According to HSE, Nb on Ta's site in ferroelectric LiTaO3 (R3c) (remark: this charge state isn't settled) has a distance from the Nb atom to its nearest neighbour, O (charge +4) of 1.80 Å and a displacement of the Nb atom from the lattice site (charge +4) of 0.65 Å.
At the rev-vdW-DF2 level, the reaction CH3N(C)CHCNC* → CH3N(C)CHC* + CN* on Co(0001) shows a N-C distance in the transition state (breaking bond) of 1.80 Å, a magnitude of the transition state's imaginary frequency (rigid slab) of 369 cm-1, a net Bader charge on the adsorbate in the transition state of -1.31 e and a zero-point correction to the forward barrier of -0.07 eV.
At the PBE0-D3(BJ)//ωB97X-D3(BJ) level, the gas-phase dissociative electron attachment e⁻ + CoH(cod) → CoH⁻ + cod (cod: 1,5-cyclooctadiene) (remark: not checked against measurements; a ground state's spin is unsure) shows a thermochemical threshold energy at 0 K of 1.04 eV.
At the harmonic transition-state theory on rev-vdW-DF2 level, the dissociation step Al(CH3)(a) → Al(a) + CH3(a) on platinum (111) (remark: this method missed its lab check on barriers; a much lower path may exist) shows a log10 of the forward rate constant in s⁻¹ (200 °C) of 0.0, a log10 of the forward rate constant in s⁻¹ (300 °C) of 2.0, a log10 of the forward rate constant in s⁻¹ (400 °C) of 3.5 and a log10 of the backward rate constant in s⁻¹ (300 °C, per site at unit coverages) of 7.4.
At the r²SCAN level, the F-O pair (F off-centre on a vacant Rh site and interstitial O) in Rh (Fm-3m) (108-site cell, pair separation 2.22 Å, no common host neighbours, F with 3 and O with 3 Rh neighbours) shows a change in the relaxation volume on pairing of -2.7 Å³, a largest displacement of a host atom of 0.15 Å, a Bader charge of F of -0.64 e, a shortest F-Rh distance of 2.14 Å, a displacement of F off the lattice site of 0.90 Å and a Bader charge of O of -0.76 e.
At the HISS level, C on Ga's site with added H near the interface of Si3N4 on the polar faces of GaN (5.7 Å from the Si3N4/Ga-face GaN(0001) interface (interface 1), on the GaN side) (remark: one site in one model; the passivant doesn't stay bonded at the defect; not checked against measurements) shows a binding energy (positive if bound) relative to a free H atom (charge +1 before and after) of 2.66 eV, a binding energy (positive if bound) relative to a free H atom (Fermi level at the VBM of GaN) of 5.48 eV and a binding energy (positive if bound) relative to a free H atom (Fermi level at mid-gap of GaN) of 3.45 eV.
According to optB86b-vdW on r²SCAN geometries, a substitutional Mg atom in Os (P63/mmc) (remark: not checked against measurements) has a solution energy (against bulk Mg) of 1.08 eV.
According to RPBE//rev-vdW-DF2, the reaction H2O* + Cl* → HCl* + OH* on Ru(0001) precovered with 5.9 Cl per nm² (1.02 nm² cell) has an activation barrier from the separately adsorbed reactants of 1.29 eV and a reverse activation barrier from the separately adsorbed products of 0.02 eV.
At the r²SCAN+rVV10 level, Be/Ti co-substituted wurtzite GaN with cation-site fractions of 4.17% Be and 4.17% Ti (unstressed, disorder represented by a single Ga44Be2Ti2N48 quasirandom cell) shows a mean Bader charge of Ga of 1.67 e and a mean Bader charge of Be of 1.74 e.
At the rev-vdW-DF2 level, SiI2CH3 adspecies on the Si termination of Mo5Si3(110) (remark: this method missed its lab check; some starts fell apart, so it may be short-lived) shows a formation energy (against CH4(g), SiH4(g), HI(g) and H2(g)) of -2.59 eV.
According to r²SCAN ΔSCF on r²SCAN+rVV10 geometries, a C atom (bonded to H, O and C) of intact adsorbed MeCHO on anatase TiO2(001) hydroxylated to 4.7 terminal OH groups/nm² (θ = 0.78 nm⁻²) (remark: the real surface's full reconstruction is left out; at best metastable, as a reacted form is lower; less sure, as electrons probably drifted into a level that the hole pulls down) has a core-level C 1s binding energy (from the vacuum level of the adsorbate-free surface, calibrated to one measured line) of 293.38 eV.
According to PBEsol at r²SCAN's lattice, a substitutional P impurity at the Si site next to an O interstitial defect in beta-Si3N4 (charge 0, Cs symmetry, local vibrational mode: the 3rd highest of 3, mostly of atoms other than the defect's P and O, in a phonon gap) (remark: its lab check passed, but had no case like this) has a harmonic wavenumber of 792 cm-1.
According to ωB97M-V/SMD//B3LYP-D4, the aqueous cleavage of the Si-N bond of SiF3-N(CH3)2 (a cluster model of SiCN) by F⁻ (3 further explicit waters, etchant at 1 mol/L, associative path) (remark: this method missed its lab check; rough, as its top isn't a saddle; ωB97M-V's Si-N barriers are far below those from measured etch rates) has a Gibbs energy barrier at 25 °C (largest rise from the reactants or any minimum reached first) of 39.7 kJ/mol and a log10 of the Eyring rate per bond in s⁻¹ (25 °C, 1 mol/L of etchant) of 5.8.
According to r²SCAN+rVV10//rev-vdW-DF2, Al(dmap)(CH3) adsorbed on Al/Cu-terminated θ-CuAl2(101) (dmap: 1-dimethylamino-2-propoxide) (remark: the same calculation in rev-vdW-DF2 missed its lab check) has a formation energy (against Al(s), CH4(g), H2O(g), NH3(g) and H2(g)) of 2.33 eV.
At the r²SCAN ΔSCF on r²SCAN+rVV10 geometries level, a C atom (in C5H7O2; bonded to 3 H and C; one of 2 alike) of reacted acetylacetone (enol) (split into C5H7O2 (on Zn) and H (on O)) on fluorinated wurtzite ZnO(10-10) (F coverage 11.9 nm⁻²) (θ = 0.75 nm⁻²) (remark: not checked against measurements; the surface is metastable, as it has a lower form; other products may be lower) shows a core-level C 1s binding-energy shift (relative to C bonded to 3 H and C in gaseous Hacac, a mean over 2 such atoms) of -0.13 eV, an initial-state part of the C 1s shift (relative to C bonded to 3 H and C in gaseous Hacac, a mean over 2 such atoms) of 1.07 eV and a final-state (screening) part of the C 1s shift (relative to C bonded to 3 H and C in gaseous Hacac, a mean over 2 such atoms) of -1.20 eV.
According to rev-vdW-DF2, SiCl2 adsorbed on the Si-terminated Mo3Si(110) surface precovered with 14.8 Si atoms/nm² (1.35 nm² surface supercell) (remark: this method missed its lab check on clean surfaces; an adsorbed state may be short-lived; the layer has a lower arrangement that the search missed) has an adsorption energy (negative if bound) of -1.87 eV and a change in adsorption energy from the clean surface (positive if weaker) of 0.50 eV.
At the RPBE//rev-vdW-DF2 level, the reaction MoCp(CO)2(NO)* → Mo(CO)2(NO)* + (Cp)* on Mo(110) precovered with 4.6 NH per nm² (1.75 nm² cell) (remark: an adsorbed state may be short-lived; the barrier may be far too high, as the path may not begin at the reactant's lowest pose; DFT didn't follow the whole path) shows an activation barrier from the adsorbed reactant of 2.62 eV.
According to PBEsol on HSE06 geometries, a substitutional Ir impurity at the In site in bixbyite In2O3 (charge +2, spin 1, on the In site with 6 O at a mean 2.18 Å, about Ci symmetry, nucleus: O with 4 In at 2.10 to 2.28 Å, 4.01 Å from the atom with the most spin, mean of 2 alike) has an isotropic ¹⁷O hyperfine coupling a of -4.64 MHz, an axial ¹⁷O hyperfine coupling b (A∥ = a + 2b) of -1.69 MHz, a quadrupole coupling eQVzz/h of ¹⁷O of -1.60 MHz and a net spin on the atom (in its Voronoi cell) of 0.043 electrons.
According to PBEsol ΔSCF on HSE06 geometries, a Ge atom (bonded to 2 Si at 2.40 Å and 2 Ge at 2.43 to 2.44 Å; 3.9 Å from the defect's centre; 4.9 Å into the Si0.5Ge0.5 from the interface) at a Si vacancy (charge 0; 2.1 Å into the Si0.5Ge0.5 from the interface) in a stack of Si0.5Ge0.5 grown pseudomorphically on Si(001) (remark: atoms' shifts narrowly missed their lab check; one small model of the interface) has a core-level Ge 2p binding-energy shift (relative to the mean line inside the Si0.5Ge0.5 without the defect) of -0.09 eV, an initial-state part of the Ge 2p shift (relative to the mean line inside the Si0.5Ge0.5 without the defect) of -0.04 eV and a final-state (screening) part of the Ge 2p shift (relative to the mean line inside the Si0.5Ge0.5 without the defect) of -0.05 eV.
According to r²SCAN+rVV10, the band of the C-N stretch of N bonded to C and Mo (mixed with the rock of CH3 bonded to C; skeletal bend at C bonded to three C and N; the 2nd highest in wavenumber of 3 such; one mode per cell) at the reacting site after the step Si-H* + Mo(NtBu)2(NMe2)2 → Si-Mo(NtBu)2(NMe2)* + HNMe2 on dimerized Si(100) slab (2×1 reconstruction, one terminal H per dimer atom) (1.2 nm² supercell) (remark: the product may have lower forms) has a harmonic wavenumber of 1207 cm-1.
According to r²SCAN+rVV10//rev-vdW-DF2, HCN(ads) → CH(ads) + N(ads) on Si-terminated NbSi2(10-12) at an N precoverage of 2.0 nm⁻² (1.53 nm² surface supercell) (remark: not checked against measurements; the surface itself rearranges; the search may have missed a lower arrangement of the layer) has a reaction energy (each species adsorbed separately) of -0.93 eV.
At the B3LYP-D4/C-PCM level, the second transition state in the aqueous cleavage of the Ga-N bond of GaCl2(H2O)-NHGa(OH)2(H2O) (a cluster model of GaN) by H2O2 (keeping its O-O bond) (3 further explicit waters, etchant at 1 mol/L, a path on which the metal first binds the new group; at this point: Ga-N breaks) shows a Ga-N distance (bond to the leaving group) of 2.595 Å and a magnitude of the imaginary frequency of 118 cm-1.
At the r²SCAN level, Ge self-diffusion along the Σ9 (221)[1-10] symmetric tilt grain boundary in diamond-cubic Ge (charge state of the defect: 0) (remark: not checked against measurements) shows a formation energy of the Ge vacancy of 2.90 eV and a formation energy of the Ge self-interstitial of 2.83 eV.
At the HSE level, a near-interface Ga vacancy, Al2O3 on (110) In0.5Ga0.5As (d = 1.0 Å from interface 1 on the In0.5Ga0.5As side, upper In0.5Ga0.5As (110) face contacting Al2O3, 3×As + 1×O coordination) (remark: one site in one model; one charge is only metastable; includes a wider rearrangement of the stack; the carrier is trapped on other atoms nearby; this method missed its lab check; includes rebonding) shows a mass-weighted displacement ΔQ between the charge states (-2/-3) of 9.1 amu^½ Å.
At the HSE level, a substitutional Ge impurity at the Al site next to a substitutional Zr impurity at the Al site in wurtzite AlN (charge +1, spin 1/2, about Cs symmetry, nucleus: Ge with 4 N at 1.85 to 1.89 Å, part of the defect, 3.35 Å from the atom with the most spin) (remark: this charge is never the stable one; the isotropic part lacks core polarization) shows an isotropic ⁷³Ge hyperfine coupling a of -42.6 MHz and an axial ⁷³Ge hyperfine coupling b (A∥ = a + 2b) of -1.11 MHz.
According to PBE0-D3(BJ)//ωB97X-D3(BJ), the gas-phase abstraction Cu(Me-amd) + CH3 → Cu(CH3NC(CH2)NCH3) + CH4 (Me-amd: N,N'-dimethylacetamidinate) (remark: the same calculation in ωB97M-V missed its lab check on activation energies) has an activation enthalpy at 298 K (from separated reactants, doublet path) of 27.1 kJ/mol.
At the r²SCAN level, a Sb-on-Ga antisite in zinc-blende GaSb (F-43m) (net magnetization 1 μB (q = +1), 0 μB (q = 0)) (remark: one charge would lose its carrier to a band; such barriers missed their lab check, and real ones can be far lower) shows a classical capture barrier from the configuration-coordinate curves (electron capture at charge +1) of 0.03 eV, a Marcus capture barrier (electron capture at charge +1) of 0.03 eV, a classical capture barrier from the configuration-coordinate curves (hole capture at charge 0) of 0.68 eV and a Marcus capture barrier (hole capture at charge 0) of 0.98 eV.
At the r²SCAN+rVV10//rev-vdW-DF2 level, the reaction Sc(MeCp)3* → Sc(cyclo[C(CH2)CHCHCHCH])(MeCp)2* + H* on Al/Sc-terminated Al3Sc(111) precovered with 2.0 (MeCp) per nm² (2.03 nm² surface supercell) (remark: the same calculation in rev-vdW-DF2 missed its lab check on clean surfaces' barriers; the surface itself rearranges) shows an activation barrier from the adsorbed reactant of 1.05 eV and an energy of the transition state less that on the clean surface, both relative to the gas of 0.38 eV.
At the GGA-PBEsol level, one Ti adatom on the Au(111) surface biaxially compressed by 1.5% (remark: not checked against measurements; the adatom is metastable, as it's lower once it enters or rearranges the surface) shows a hopping diffusion barrier in the easiest direction of 0.005 eV and a barrier for exchange with a surface atom of 0.437 eV.
At the r²SCAN-D4//ωB97X-D3(BJ) level, the gas-phase ligand-exchange reaction Ta(CH3O)5 + SiH2Cl2 → Ta(CH3O)4Cl + SiH2ClOCH3 (remark: not checked against measurements) shows a reaction enthalpy at 298 K of -46.2 kJ/mol.
At the rev-vdW-DF2 level, an ordered monolayer of the phosphonic acid C11H26NO3P (R-PO(OH)2 → RPO3H* + H*, R = 11-aminoundecyl, H* on a surface anion) on pristine α-Al2O3(0001) (5.11 molecules/nm², 1 per cell) (remark: this kind of calculation missed its lab check; such changes were mostly too negative; protons moved, so the layer isn't quite the equation's product; includes a rearrangement of the surface) shows a change in work function on coating (the step in the vacuum level, with no band bending) of -0.34 eV.
According to r²SCAN ΔSCF on r²SCAN+rVV10 geometries, an F atom (bonded to Mo; accepting an H bond from O) of intact adsorbed MoF6 on hydroxylated m-HfO2(-111) surface with terminal OH, bridging OH and H2O coverages of 2.3, 2.3 and 2.3 nm⁻² (θ = 0.76 nm⁻²) (remark: not checked against measurements; a bond of the surface opens; less sure, as electrons probably drifted into a level that the hole pulls down) has a core-level F 1s binding-energy shift (relative to F bonded to Mo in gaseous MoF6) of -3.00 eV and a final-state (screening) part of the F 1s shift (relative to F bonded to Mo in gaseous MoF6) of -1.62 eV.